{"compound": "CuO3Pt2", "space_group": "Cccm, #66", "method": "r2SCAN", "atomic volume [Å³/atom]": 12.1}